First-principles data

LaO (space group P3m1) by r²SCAN+rVV10 → formation energy per atom -3.01 eV/atom